Relaxed structures from a DFT study of the ligand transfer F* + SiFCl3 → Cl* + SiF2Cl2, which hands Cl to a top La atom (originally bonded to 9 F) on LaF3(0001)

They can include metastable forms and reference structures, such as a clean host or a free molecule. Learned potentials proposed many of the starting structures, and made any amorphous part.

A slab (Cl3F82La27Si), relaxed in r2SCAN+rVV10 with the first 24 atoms held:
113
Lattice="12.3864 0 0 6.1932 10.727 0 0 0 27.5" pbc="T T F"
F 9.851 0.834 6.003
F 6.738 0.966 6.004
F 1.99 1.778 6.003
F 3.66 4.408 6.004
F 12.938 4.535 6
F 8.18 5.353 6.004
F 9.845 7.982 6
F 6.738 8.114 6.003
F 14.376 8.937 6
F 10.323 3.577 6.57
F 16.513 7.152 6.57
F 10.322 10.725 6.57
F 0 0 7.025
F 6.193 3.575 7.03
F 12.386 7.151 7.018
La 8.314 2.275 7.205
La 4.007 2.389 7.205
La 12.455 2.486 7.204
La 14.505 5.848 7.205
La 10.198 5.968 7.205
La 6.259 6.062 7.205
La 8.312 9.424 7.204
La 16.392 9.543 7.204
La 12.455 9.638 7.205
F 2.064 3.575 8.019
F 8.257 7.153 8.021
F 14.452 10.723 8.018
F 2.279 0.903 8.405
F 5.838 1.147 8.427
F 10.462 1.52 8.407
F 8.473 4.482 8.411
F 12.028 4.72 8.411
F 4.268 5.098 8.406
F 14.667 8.059 8.402
F 5.842 8.304 8.408
F 10.459 8.673 8.406
F 8.102 2.144 9.604
F 12.657 2.344 9.606
F 3.996 2.637 9.607
F 14.279 5.74 9.599
F 6.47 5.941 9.608
F 10.21 6.214 9.605
F 8.096 9.32 9.624
F 12.663 9.495 9.61
F 16.406 9.788 9.61
F 4.129 7.148 10.337
F 4.144 0.009 10.351
F 10.314 3.574 10.366
La 2.115 1.206 10.829
La 10.286 1.222 10.837
La 12.368 4.722 10.841
La 4.088 4.798 10.822
La 8.296 4.783 10.838
La 6.175 8.292 10.837
La 14.496 8.348 10.822
La 10.293 8.381 10.832
La 6.196 1.153 10.875
F 6.183 3.578 10.916
F 12.385 7.152 10.962
F 6.199 10.72 10.982
F 14.444 3.576 11.254
F 8.259 7.163 11.272
F 14.451 10.711 11.284
F 14.66 6.17 12.042
F 4.224 2.09 12.076
F 12.091 2.459 12.062
F 8.41 2.586 12.054
F 10.402 5.676 12.06
F 5.886 6.011 12.069
F 16.584 9.228 12.07
F 12.081 9.62 12.073
F 8.535 9.791 12.096
F 10.184 0.886 13.24
F 3.922 4.459 13.24
F 8.062 5.054 13.239
F 6.545 8.375 13.24
F 6.494 1.196 13.344
F 1.893 1.513 13.253
F 12.699 4.814 13.267
F 10.25 8.058 13.267
F 14.219 8.523 13.252
F 10.302 3.564 13.664
F 4.148 7.155 13.681
F 4.179 0.047 13.832
La 4.006 2.352 14.483
La 8.372 2.397 14.489
La 12.288 2.468 14.47
La 10.267 5.831 14.469
La 6.133 6.048 14.48
La 14.576 6.004 14.451
La 16.484 9.43 14.476
La 12.316 9.514 14.472
La 8.377 9.565 14.484
F 6.156 3.567 14.683
F 6.195 10.722 14.691
F 12.382 7.114 14.796
F 8.259 7.163 15.019
F 14.43 10.68 14.971
F 14.408 3.609 15.058
F 8.696 4.472 15.64
F 4.178 5.339 15.64
F 2.478 0.877 15.665
F 10.38 1.723 15.653
F 11.784 4.473 15.68
F 14.943 8.008 15.663
F 5.678 8.105 15.664
F 10.341 8.901 15.677
F 5.763 0.989 15.852
F 7.548 2.02 16.933
Si 6.244 1.283 17.564
Cl 4.525 2.491 17.622
Cl 12.587 9.924 17.683
Cl 6.764 1.623 19.549

A slab (Cl3F82La27Si), relaxed in r2SCAN+rVV10 with the first 24 atoms held:
113
Lattice="12.3864 0 0 6.1932 10.727 0 0 0 27.5" pbc="T T F"
F 9.851 0.834 6.003
F 6.738 0.966 6.004
F 1.99 1.778 6.003
F 3.66 4.408 6.004
F 12.938 4.535 6
F 8.18 5.353 6.004
F 9.845 7.982 6
F 6.738 8.114 6.003
F 14.376 8.937 6
F 10.323 3.577 6.57
F 16.513 7.152 6.57
F 10.322 10.725 6.57
F 0 0 7.025
F 6.193 3.575 7.03
F 12.386 7.151 7.018
La 8.314 2.275 7.205
La 4.007 2.389 7.205
La 12.455 2.486 7.204
La 14.505 5.848 7.205
La 10.198 5.968 7.205
La 6.259 6.062 7.205
La 8.312 9.424 7.204
La 16.392 9.543 7.204
La 12.455 9.638 7.205
F 8.257 0.001 8.009
F 2.066 3.575 8.009
F 8.256 7.15 8.009
F 2.272 0.897 8.415
F 5.834 1.154 8.414
F 10.473 1.519 8.413
F 8.469 4.474 8.415
F 12.03 4.737 8.412
F 4.277 5.099 8.413
F 14.655 8.051 8.411
F 5.835 8.31 8.413
F 10.473 8.667 8.411
F 8.116 2.134 9.607
F 12.674 2.392 9.608
F 3.986 2.633 9.604
F 14.308 5.713 9.609
F 6.48 5.96 9.606
F 10.179 6.207 9.61
F 8.121 9.279 9.606
F 12.67 9.533 9.609
F 16.365 9.78 9.607
F 4.126 0.001 10.383
F 10.322 3.575 10.381
F 4.13 7.153 10.379
La 6.191 1.144 10.836
La 2.102 1.216 10.843
La 10.285 1.217 10.84
La 12.384 4.717 10.843
La 4.092 4.795 10.835
La 8.3 4.788 10.84
La 6.194 8.296 10.837
La 10.284 8.37 10.836
La 14.494 8.362 10.838
F 6.195 3.575 10.871
F 12.386 7.15 10.88
F 6.194 10.725 10.852
F 2.068 3.579 11.287
F 8.261 7.15 11.287
F 14.448 10.726 11.286
F 4.249 2.125 12.058
F 12.099 2.404 12.069
F 8.427 2.62 12.067
F 10.44 5.687 12.071
F 5.91 5.988 12.062
F 14.626 6.194 12.069
F 16.642 9.271 12.068
F 12.096 9.566 12.069
F 8.417 9.77 12.064
F 10.12 0.888 13.256
F 6.523 1.196 13.27
F 1.907 1.513 13.262
F 3.972 4.482 13.265
F 12.738 4.756 13.267
F 8.094 5.066 13.272
F 10.132 8.043 13.265
F 6.548 8.317 13.264
F 14.286 8.652 13.263
F 10.332 3.569 13.682
F 16.512 7.157 13.669
F 10.318 10.721 13.667
La 4.1 2.277 14.453
La 8.385 2.395 14.47
La 12.326 2.483 14.497
La 10.275 5.841 14.474
La 14.574 5.975 14.472
La 6.114 6.058 14.467
La 16.46 9.429 14.472
La 8.377 9.527 14.468
La 12.308 9.633 14.471
F 6.2 3.578 14.705
F 12.386 7.154 14.679
F 6.198 10.721 14.658
F 2.09 3.582 15.081
F 8.255 7.141 15.1
F 14.437 10.724 15.085
F 2.562 0.841 15.652
F 5.635 0.947 15.686
F 10.372 1.749 15.666
F 8.755 4.404 15.687
F 11.852 4.545 15.682
F 4.196 5.37 15.683
F 14.927 7.992 15.679
F 5.639 8.101 15.675
F 10.388 8.932 15.682
F 12.975 1.899 17.092
Cl 7.492 9.828 17.771
Si 1.39 1.081 18.194
Cl 3.253 1.806 18.399
Cl 12.765 1.381 19.912

A slab (Cl3F82La27Si), relaxed in r2SCAN+rVV10 with the first 24 atoms held:
113
Lattice="12.3864 0 0 6.1932 10.727 0 0 0 27.5" pbc="T T F"
F 9.851 0.834 6.003
F 6.738 0.966 6.004
F 1.99 1.778 6.003
F 3.66 4.408 6.004
F 12.938 4.535 6
F 8.18 5.353 6.004
F 9.845 7.982 6
F 6.738 8.114 6.003
F 14.376 8.937 6
F 10.323 3.577 6.57
F 16.513 7.152 6.57
F 10.322 10.725 6.57
F 0 0 7.025
F 6.193 3.575 7.03
F 12.386 7.151 7.018
La 8.314 2.275 7.205
La 4.007 2.389 7.205
La 12.455 2.486 7.204
La 14.505 5.848 7.205
La 10.198 5.968 7.205
La 6.259 6.062 7.205
La 8.312 9.424 7.204
La 16.392 9.543 7.204
La 12.455 9.638 7.205
F 8.252 0.006 8.014
F 2.075 3.577 8.011
F 8.252 7.144 8.012
F 2.268 0.905 8.429
F 5.83 1.142 8.414
F 10.469 1.517 8.416
F 8.487 4.475 8.418
F 12.045 4.75 8.396
F 4.269 5.102 8.407
F 14.631 8.059 8.395
F 5.842 8.308 8.408
F 10.481 8.65 8.396
F 8.091 2.175 9.612
F 12.676 2.446 9.603
F 4.037 2.635 9.62
F 14.323 5.735 9.612
F 6.456 5.911 9.606
F 10.199 6.183 9.612
F 8.164 9.252 9.6
F 12.638 9.539 9.636
F 16.326 9.755 9.598
F 10.346 3.559 10.418
F 16.524 7.172 10.372
F 10.287 10.724 10.392
F 6.194 10.717 10.619
La 6.163 1.144 10.84
La 10.291 1.192 10.837
La 12.397 4.733 10.821
La 4.108 4.814 10.826
La 8.312 4.765 10.848
F 12.394 7.166 10.829
La 6.213 8.306 10.815
La 10.279 8.361 10.817
La 14.498 8.367 10.814
La 2.074 1.228 10.869
F 6.191 3.572 10.973
F 8.234 0.019 11.222
F 2.105 3.586 11.238
F 8.248 7.12 11.206
F 4.244 2.046 12.101
F 12.159 2.235 12.073
F 8.455 2.634 12.082
F 10.482 5.692 12.09
F 5.871 6.012 12.066
F 14.641 6.229 12.086
F 16.748 9.34 12.068
F 11.979 9.59 12.142
F 8.3 9.828 12.088
F 10.044 0.9 13.245
F 12.923 4.539 13.156
F 9.809 7.993 13.169
F 6.591 8.213 13.241
F 14.361 8.931 13.154
F 6.493 1.226 13.319
F 1.997 1.545 13.346
F 4.038 4.476 13.297
F 8.083 5.052 13.306
F 10.434 3.621 13.717
F 16.417 7.218 13.737
F 12.41 7.143 14.045
F 10.231 10.624 13.965
La 4.197 2.265 14.486
La 8.448 2.462 14.475
La 12.405 2.498 14.496
La 14.486 5.906 14.492
La 10.275 5.955 14.501
La 6.027 6.061 14.463
La 8.281 9.378 14.486
La 16.405 9.499 14.467
La 12.415 9.583 14.523
F 6.202 10.707 14.488
F 6.223 3.591 14.805
F 2.186 3.543 15.112
F 8.269 0.09 15.157
F 8.156 7.078 15.18
F 12.153 4.846 15.543
F 14.512 8.095 15.547
F 10.571 8.387 15.538
F 10.445 1.752 15.628
F 5.64 8.206 15.624
F 5.634 0.839 15.742
F 8.912 4.398 15.73
F 4.14 5.473 15.721
F 2.248 0.919 15.818
F 3.643 2.095 17.166
Si 2.404 1.133 17.595
Cl 12.914 2.041 17.581
Cl 8.58 9.748 17.623
Cl 2.788 1.325 19.631

A slab (Cl3F82La27Si), relaxed in r2SCAN+rVV10 with the first 24 atoms held:
113
Lattice="12.3864 0 0 6.1932 10.727 0 0 0 27.5" pbc="T T F"
F 9.851 0.834 6.003
F 6.738 0.966 6.004
F 1.99 1.778 6.003
F 3.66 4.408 6.004
F 12.938 4.535 6
F 8.18 5.353 6.004
F 9.845 7.982 6
F 6.738 8.114 6.003
F 14.376 8.937 6
F 10.323 3.577 6.57
F 16.513 7.152 6.57
F 10.322 10.725 6.57
F 0 0 7.025
F 6.193 3.575 7.03
F 12.386 7.151 7.018
La 8.314 2.275 7.205
La 4.007 2.389 7.205
La 12.455 2.486 7.204
La 14.505 5.848 7.205
La 10.198 5.968 7.205
La 6.259 6.062 7.205
La 8.312 9.424 7.204
La 16.392 9.543 7.204
La 12.455 9.638 7.205
F 14.45 3.578 8.012
F 8.26 7.154 8.01
F 14.448 10.723 8.008
F 2.254 0.897 8.397
F 5.843 1.165 8.425
F 10.477 1.506 8.401
F 8.465 4.472 8.416
F 12.024 4.729 8.416
F 4.276 5.085 8.402
F 14.655 8.055 8.397
F 5.851 8.33 8.394
F 10.472 8.668 8.422
F 8.168 2.109 9.612
F 12.643 2.393 9.611
F 3.937 2.598 9.608
F 14.301 5.744 9.607
F 6.475 6.006 9.594
F 10.194 6.193 9.619
F 8.142 9.305 9.635
F 12.661 9.53 9.623
F 16.368 9.757 9.605
F 4.14 0.011 10.401
F 10.297 3.568 10.446
F 4.142 7.138 10.363
F 6.177 3.573 10.63
La 2.099 1.216 10.814
La 6.217 1.156 10.848
La 10.29 1.202 10.826
La 4.084 4.776 10.805
La 8.271 4.793 10.839
La 6.193 8.294 10.804
La 14.503 8.351 10.809
F 6.198 10.715 10.781
La 12.364 4.726 10.853
F 12.391 7.164 10.89
La 10.283 8.372 10.873
F 14.436 3.594 11.205
F 8.27 7.159 11.221
F 14.439 10.698 11.241
F 4.366 2.129 12.1
F 12.071 2.362 12.093
F 8.231 2.666 12.097
F 10.494 5.704 12.1
F 5.906 5.859 12.061
F 14.642 6.251 12.073
F 16.682 9.248 12.074
F 12.032 9.573 12.123
F 8.475 9.876 12.153
F 9.845 0.851 13.157
F 2.029 1.774 13.168
F 3.783 4.477 13.207
F 8.183 5.219 13.226
F 6.718 8.134 13.154
F 12.78 4.718 13.286
F 10.094 8.073 13.338
F 14.304 8.666 13.262
F 6.542 1.026 13.357
F 10.291 3.48 13.756
F 4.241 7.191 13.763
F 18.561 10.724 13.982
F 4.092 0.023 14.122
F 6.178 3.6 14.245
La 8.326 2.315 14.503
La 4.007 2.416 14.464
La 12.419 2.442 14.503
La 10.276 5.781 14.52
La 6.234 6.044 14.455
La 14.628 6.015 14.462
La 8.193 9.501 14.535
La 16.472 9.533 14.474
La 12.391 9.579 14.486
F 12.413 7.134 14.644
F 14.436 10.649 15.142
F 14.475 3.681 15.193
F 8.282 7.119 15.176
F 1.943 0.973 15.545
F 10.527 1.361 15.54
F 5.966 8.483 15.548
F 8.555 4.376 15.621
F 4.321 5.256 15.606
F 11.794 4.412 15.703
F 15 7.99 15.677
F 10.384 8.693 15.771
Cl 5.87 1.314 16.345
F 10.524 6.734 17.008
F 12.164 8.881 17.147
Si 10.694 8.272 17.494
Cl 8.936 9.343 17.848
Cl 11.136 7.863 19.472

A slab (Cl3F82La27Si), relaxed in r2SCAN+rVV10 with the first 24 atoms held:
113
Lattice="12.3864 0 0 6.1932 10.727 0 0 0 27.5" pbc="T T F"
F 9.851 0.834 6.003
F 6.738 0.966 6.004
F 1.99 1.778 6.003
F 3.66 4.408 6.004
F 12.938 4.535 6
F 8.18 5.353 6.004
F 9.845 7.982 6
F 6.738 8.114 6.003
F 14.376 8.937 6
F 10.323 3.577 6.57
F 16.513 7.152 6.57
F 10.322 10.725 6.57
F 0 0 7.025
F 6.193 3.575 7.03
F 12.386 7.151 7.018
La 8.314 2.275 7.205
La 4.007 2.389 7.205
La 12.455 2.486 7.204
La 14.505 5.848 7.205
La 10.198 5.968 7.205
La 6.259 6.062 7.205
La 8.312 9.424 7.204
La 16.392 9.543 7.204
La 12.455 9.638 7.205
F 14.445 3.569 8.01
F 8.255 7.16 8.009
F 14.458 10.724 8.004
F 2.277 0.893 8.407
F 5.845 1.171 8.421
F 10.469 1.521 8.409
F 8.452 4.472 8.412
F 12.022 4.724 8.421
F 4.285 5.081 8.399
F 14.662 8.054 8.413
F 5.835 8.312 8.414
F 10.47 8.673 8.419
F 8.148 2.11 9.613
F 12.647 2.335 9.613
F 3.96 2.611 9.606
F 14.324 5.693 9.583
F 6.475 5.989 9.607
F 10.142 6.2 9.597
F 8.097 9.323 9.632
F 12.692 9.572 9.601
F 16.401 9.789 9.619
F 10.308 3.594 10.41
F 16.503 7.136 10.377
F 10.349 10.724 10.392
F 6.191 3.572 10.748
F 12.385 7.157 10.743
La 2.119 1.194 10.833
La 10.294 1.234 10.837
La 12.389 4.732 10.844
La 4.083 4.775 10.809
La 8.281 4.803 10.838
La 6.169 8.285 10.845
La 10.287 8.359 10.841
La 14.483 8.364 10.831
La 6.216 1.149 10.858
F 6.196 10.716 10.993
F 14.429 3.551 11.234
F 8.25 7.184 11.271
F 14.478 10.717 11.308
F 14.537 6.19 12.025
F 4.287 2.122 12.086
F 12.073 2.462 12.074
F 8.352 2.619 12.081
F 10.491 5.77 12.051
F 5.9 5.935 12.076
F 16.597 9.201 12.079
F 12.128 9.512 12.055
F 8.529 9.795 12.112
F 3.696 4.439 13.156
F 8.176 5.273 13.191
F 10.201 0.887 13.271
F 6.607 1.009 13.293
F 1.886 1.513 13.268
F 12.665 4.785 13.304
F 10.244 8.102 13.31
F 6.535 8.375 13.275
F 14.273 8.501 13.293
F 10.232 3.574 13.685
F 4.187 7.055 13.698
F 4.209 0.104 13.817
F 6.182 3.575 14.181
La 14.572 5.968 14.435
La 8.321 2.285 14.491
La 3.987 2.439 14.487
La 12.231 2.466 14.473
La 10.269 5.85 14.468
La 6.23 6.017 14.511
La 16.537 9.344 14.468
La 8.424 9.623 14.499
La 12.332 9.553 14.455
F 12.391 7.116 14.777
F 6.201 10.719 14.76
F 14.526 10.576 15.022
F 14.327 3.607 15.114
F 8.307 7.235 15.065
F 4.264 5.017 15.539
F 8.449 4.447 15.553
F 2.524 0.918 15.698
F 10.327 1.78 15.712
F 11.688 4.45 15.717
F 15.037 7.887 15.707
F 5.669 8.039 15.71
F 10.414 9.006 15.724
Cl 5.987 1.288 16.287
F 7.022 5.812 17.218
F 9.61 6.068 17.227
Si 8.356 5.514 18.021
Cl 8.54 3.573 18.459
Cl 8.241 6.616 19.698

A slab (ClF80La27), relaxed in r2SCAN+rVV10 with the first 24 atoms held:
108
Lattice="12.3864 0 0 6.1932 10.727 0 0 0 27.5" pbc="T T F"
F 9.851 0.834 6.003
F 6.738 0.966 6.004
F 1.99 1.778 6.003
F 3.66 4.408 6.004
F 12.938 4.535 6
F 8.18 5.353 6.004
F 9.845 7.982 6
F 6.738 8.114 6.003
F 14.376 8.937 6
F 10.323 3.577 6.57
F 16.513 7.152 6.57
F 10.322 10.725 6.57
F 0 0 7.025
F 6.193 3.575 7.03
F 12.386 7.151 7.018
La 8.314 2.275 7.205
La 4.007 2.389 7.205
La 12.455 2.486 7.204
La 14.505 5.848 7.205
La 10.198 5.968 7.205
La 6.259 6.062 7.205
La 8.312 9.424 7.204
La 16.392 9.543 7.204
La 12.455 9.638 7.205
F 14.446 3.57 8.009
F 8.255 7.159 8.01
F 14.457 10.725 8.003
F 2.274 0.892 8.407
F 5.844 1.171 8.424
F 10.47 1.52 8.411
F 8.452 4.47 8.408
F 12.024 4.727 8.419
F 4.285 5.083 8.399
F 14.66 8.054 8.411
F 5.835 8.315 8.415
F 10.471 8.671 8.419
F 8.147 2.112 9.618
F 12.65 2.346 9.611
F 3.956 2.611 9.607
F 14.326 5.696 9.586
F 6.472 5.988 9.606
F 10.145 6.196 9.598
F 8.104 9.318 9.631
F 12.69 9.572 9.605
F 16.39 9.785 9.62
F 10.309 3.59 10.41
F 16.505 7.138 10.38
F 10.348 10.724 10.395
F 6.186 3.571 10.742
F 12.384 7.158 10.741
La 2.117 1.196 10.832
La 10.29 1.229 10.845
La 12.388 4.73 10.841
La 4.08 4.776 10.809
La 8.28 4.795 10.828
La 6.174 8.287 10.843
La 10.285 8.359 10.84
La 14.484 8.363 10.827
La 6.215 1.149 10.863
F 6.195 10.716 10.962
F 14.43 3.554 11.233
F 8.25 7.178 11.258
F 14.474 10.715 11.312
F 14.536 6.197 12.03
F 4.287 2.119 12.087
F 12.069 2.448 12.074
F 8.347 2.626 12.09
F 10.498 5.766 12.058
F 5.894 5.931 12.077
F 16.617 9.213 12.082
F 12.116 9.506 12.066
F 8.51 9.804 12.114
F 3.693 4.435 13.159
F 8.174 5.286 13.177
F 10.192 0.891 13.279
F 6.611 1.014 13.3
F 1.891 1.532 13.267
F 12.688 4.753 13.296
F 10.188 8.094 13.302
F 6.558 8.343 13.281
F 14.288 8.532 13.283
F 10.228 3.58 13.687
F 4.178 7.061 13.694
F 4.21 0.092 13.822
F 6.173 3.577 14.168
La 14.57 5.962 14.436
La 8.315 2.315 14.513
La 3.982 2.427 14.484
La 12.233 2.471 14.473
La 10.241 5.85 14.462
La 6.232 6.017 14.492
La 16.526 9.348 14.471
La 8.43 9.604 14.506
La 12.351 9.56 14.461
F 12.383 7.116 14.718
F 6.201 10.711 14.742
F 14.529 10.592 15.038
F 14.333 3.606 15.135
F 8.308 7.222 15.129
F 4.274 5.04 15.539
F 8.415 4.492 15.558
F 2.521 0.905 15.692
F 10.333 1.801 15.711
F 11.684 4.483 15.707
F 15.004 7.896 15.698
F 5.655 8.016 15.71
F 10.438 8.978 15.717
Cl 5.976 1.292 16.286
